Computed values

With r²SCAN, we obtain for Al2GeO5 [Cmcm] (at 600 K) an upper cut-off frequency enclosing 50% of the integrated spectral thermal conductivity κ(ω) for 100 nm grains of 128 cm-1 and an upper cut-off frequency enclosing 90% of the integrated spectral thermal conductivity κ(ω) for 100 nm grains of 527 cm-1. With r²SCAN+rVV10, we obtain for K₂AgSb [Cmcm, no. 63] (at a temperature of 300 K) a κL along a in a single 100 nm grain of 0.74 W/m·K, a single-grain lattice thermal conductivity κl (b axis, 100 nm grain) of 0.73 W/m·K and a lattice thermal conductivity along the c axis within a single 100 nm grain of 1.0 W/m·K. Calculations on potassium octafluorotantalate(V) [P6₃mc, no. 186] with r²SCAN (remark: without LO-TO splitting) yield a highest optical phonon frequency at Γ of 635 cm-1. With r²SCAN, we obtain for Al2CO [Pna21] (remark: signs depend on the cell's orientation) a piezoelectric stress constant (e15) of -0.07 C/m², a piezoelectric stress constant (e24) of -0.27 C/m², a piezoelectric stress constant (e31) of -0.28 C/m², a piezoelectric stress constant (e32) of -0.43 C/m² and a piezoelectric stress constant (e33) of 1.46 C/m².